Simulation summary

GGA-PBEsol gives ordered In0.5Ga0.5P0.5Sb0.5 [R3m, no. 160] (-0.5% (0001) biaxial strain) a lattice constant a of 4.207 angstrom, a c of 41.92 angstrom, a theoretical density of 5.229 g/cc, an average nearest-neighbour interatomic distance of 2.512 angstrom, a min. P–1NN distance of 2.359 angstrom and a maximum distance from P to its first-shell neighbors of 2.567 angstrom.